DFT results

compound & symmetry & case & functional & remark & result \\
\hline
In3P2As & #156 & (11-20) face, slab thickness = 6.3 Å & DFT (PBEsol) & - & specific surface energy 0.7 J/m^2 \\
MgHg2Te3 & I-4m2 & - & DFT (PBE) & doubtful: it includes the strain energy of another functional's geometry & formation enthalpy -0.4 eV per atom \\
Pd2Pt3 & #12 & (100) face, slab thickness = 4.0 Å & DFT (PBEsol) & - & specific surface energy 1.9 J/m^2 \\
BiScLi2S4 & #12 & (010) face, slab thickness = 5.7 Å & DFT-LDA & - & ionization potential 4.9 eV \\